At the hybrid DFT (HSE06) level, the Al–B complex (Al$_{\mathrm{Si}}$–B$_{\mathrm{Si}}$) in disilicon dinitride oxide (Cmc2$_1$) (minimum-energy configuration at every charge state) (remark: the supercell may bias an open shell's anisotropy; a charge isn't stable at this strain; not checked against measurements) shows a change in defect formation energy at +2% biaxial strain in the (001) plane for charge state +1, with the Fermi level at the VBM of 166 meV. At the hybrid DFT (HSE06) level, the Mg–Y complex (Mg$_{\mathrm{Al}}$–Y$_{\mathrm{Al}}$) in 2H-aluminum nitride (minimum-energy configuration at every charge state) (remark: a charge isn't stable at this strain; not checked against measurements) shows a change in defect formation energy at +2% biaxial strain in the (001) plane for charge state +1, with the Fermi level at the VBM of -716 meV.